Computed values

cubic PbZrO3 [Pm-3m] was studied in HSE06, where its computed bandgap equals 3.49 eV.